Calculated properties

Formula; Symmetry; System; Method; Remark; Total magnetic moment per atom [Bohr magnetons per atom]; lab value
Nb3Mn2Al13; Cmmm, #65; -; GGA-PBE; -; 0.2; -
Mn2VMoO8; C2/m; -; PBE+U; -; 0.8; -
Cd2MnB2O6; P-1, #2; -; PBE+U; -; 0.0; -
CdMnCl4; -; free-standing 2D crystal, +1% in-plane uniaxial strain perpendicular to the shortest lattice vector; GGA-PBE; -; 0.8; -
MnHfPTe2; -; free-standing 2D crystal; RPBE; -; 0.7; -
MnCl2; C2/m; -1.2% biaxial strain in the (001) plane; LDA; -; 0.0; -
CoZnTe2; R3m, #160; -3% [1-100] uniaxial strain; GGA-PBE; -; 0.5; -
Co4InGe; P-6m2, #187; -; GGA-PBE; -; 0.6; -
Gd3Co6Sn5; Immm, #71; -; PBE+U; -; 1.2; -
IrCo2; P-3m1, #164; +2.4% [0001] uniaxial strain; GGA-PBEsol; not the ground state; 1.2; -
Mn3NiO; P4/mmm; -; GGA-PBE; -; 1.5; -
V2Se3Te; P3m1; on the lattice of Ta2Se3Te; GGA-PBE; -; 0.3; -
antiperovskite Co4N; -; +0.8% [111] uniaxial strain; GGA-PBEsol; -; 1.2; -
CdCu5O6; P3m1, #156; at 8 gigapascals; LDA; doubtful; 0.0; -
GdYSi4; I-4m2; -; LDA; -; 1.1; -
VO; I4/mmm, #139; at 8 gigapascals; rSCAN; -; 0.0; -
SrEuAl8; Cmmm, #65; -; GGA-PBE; -; 0.7; -
Cr2Sb3Nb3O14; R-3m, #166; -; r²SCAN; -; 0.3; -
K2MgMnF6; C2/m, #12; -; GGA-PBE; -; 0.5; -
austenite (Fe); -; -; r²SCAN; not the ground state; 2.8; Fe (fcc, Fm-3m): saturation moment per atom 2.5 μB (film, metastable fcc, epitaxial, high-spin, lattice constant 3.65 A)
cubic LaMnO3; -; -; LDA; -; 0.7; -
1T-VTe2; P-3m1, #164; -; LDA; -; 0.1; -
CdMnSeTe; Cm, #8; +1.5% [100] uniaxial strain; GGA-PBE; -; 0.0; -
K4RuIrO6; C2, #5; -; GGA-PBEsol; -; 0.1; -